Simulation summary

According to r²SCAN+rVV10, Au substituting for Ni in Y5NiPb3 in P63/mcm (1 in 4) has a density of states within about 0.4 eV of the Fermi energy of 0.667 states/eV per atom. At the r²SCAN+D3(BJ) level, neutral Ga(Sn) in tetragonal Ag2GaSnSe4 in I-4, #82 (simulation box of 40 atoms) shows a density of states within about 0.4 eV of the Fermi energy of 0.252 states/eV per atom. According to r²SCAN+rVV10, neutral V(Pt) in rhombohedral Fe3PtNi4 in R-3m, #166 (simulation box of 32 atoms) has a density of states within about 0.4 eV of the Fermi energy of 0.773 states/eV per atom, a spin polarization P close to the Fermi level of -65.51 %, a net magnetic moment of the simulation cell (spin only) of 49.16 μ_B and a largest single-site spin moment (m_max) of 3.094 μ_B. At the r²SCAN level, a neutral In vacancy in Nb4InGaC2 in P-6m2 (32-atom cell) shows a density of states within about 0.4 eV of the Fermi energy of 0.440 states/eV per atom. At the r²SCAN level, Ag substituting for Cu in HfCu4Al in F-43m (1 in 16) shows a density of states within about 0.4 eV of the Fermi energy of 0.416 states/eV per atom. According to GGA-PBEsol, orthorhombic TiNiCu4Al2 in Pmmm, #47 (+1% biaxial strain in the (010) plane, {100} in the parent tetragonal cell) has a density of states within about 0.4 eV of the Fermi energy of 0.581 states/eV per atom. According to optB86b-vdW, Ba3LaTa2O9 in P-3m1 has a density of states within about 0.4 eV of the Fermi energy of 0.216 states/eV per atom. At the vdW-DF level, IrCu2In3 in C2/m shows a density of states within about 0.4 eV of the Fermi energy of 0.326 states/eV per atom. At the LDA level, rhombohedral Hf2Zr2CN3 in R-3m, #166 shows a density of states within about 0.4 eV of the Fermi energy of 0.288 states/eV per atom. At the OFR2 level, neutral V(Ta) (site 2 of 2) in hexagonal MgTa3B8 in P6/mmm, #191 (simulation box of 48 atoms) shows a density of states within about 0.4 eV of the Fermi energy of 0.240 states/eV per atom. At the GGA-PBEsol level, Fe substituting for Ta in L12 TaRh3 in Pm-3m (1 in 8) shows a density of states within about 0.4 eV of the Fermi energy of 0.681 states/eV per atom, a spin polarization P close to the Fermi level of 6.13 %, a net magnetic moment of the simulation cell (spin only) of 3.784 μ_B and a largest single-site spin moment (m_max) of 3.193 μ_B. According to r²SCAN+rVV10, a neutral Pt vacancy (site 5 of 5) in VPt14Ni in P4/mmm (32-atom cell) has a density of states within about 0.4 eV of the Fermi energy of 1.088 states/eV per atom, a spin polarization P close to the Fermi level of 4.45 %, a net magnetic moment of the simulation cell (spin only) of 5.306 μ_B and a largest single-site spin moment (m_max) of 1.215 μ_B. According to HSE, Ta(Zr) in tetragonal ZrPd5As in P4/mmm, #123 (substitution level 1/4) has a density of states within about 0.4 eV of the Fermi energy of 0.319 states/eV per atom. According to HSE12, a neutral Zn vacancy in NiCuZnAl in P4mm (32-atom cell) has a density of states within about 0.4 eV of the Fermi energy of 0.240 states/eV per atom. According to HSE, Al(Pt) in A15 Nb3Pt (substitution level 1/8) has a density of states within about 0.4 eV of the Fermi energy of 0.691 states/eV per atom. At the r²SCAN level, Sb(Al) in β1-Cu3Al (substitution level 1/8) shows a density of states within about 0.4 eV of the Fermi energy of 0.263 states/eV per atom. At the vdW-DF3-opt2 level, Pt(Ir) in trigonal Ir2Rh7 in P-31m, #162 (substitution level 1/6) shows a density of states within about 0.4 eV of the Fermi energy of 1.312 states/eV per atom. At the optPBE-vdW level, Nb(Sc) in trigonal ScNi2P2 in P-3m1, #164 (substitution level 1/6) shows a density of states within about 0.4 eV of the Fermi energy of 0.690 states/eV per atom. According to HSE, a neutral H interstitial in YPt3Ni2 in P6/mmm (36-atom cell) has a density of states within about 0.4 eV of the Fermi energy of 0.601 states/eV per atom. According to GGA-PBEsol, a neutral Cr vacancy in CrFe2Ni9 in P4/mmm (48-atom cell) has a density of states within about 0.4 eV of the Fermi energy of 0.997 states/eV per atom, a spin polarization P close to the Fermi level of -18.09 %, a net magnetic moment of the simulation cell (spin only) of 45.02 μ_B and a largest single-site spin moment (m_max) of 2.934 μ_B. At the r²SCAN-L level, Ge substituting for In (site 4 of 4) in In4Au3SnBi in P3m1 (1 in 16) shows a density of states within about 0.4 eV of the Fermi energy of 0.364 states/eV per atom. According to HSE, trigonal CaPdIn in P31m, #157 has a density of states within about 0.4 eV of the Fermi energy of 0.409 states/eV per atom. At the GGA-PBEsol level, Zr substituting for Hf in Hf2Ni3Cu4 in C2/m (1 in 8) shows a density of states within about 0.4 eV of the Fermi energy of 0.537 states/eV per atom. At the LDA level, lautite (CuAsS) in Pnma shows a density of states within about 0.4 eV of the Fermi energy of 0.107 states/eV per atom.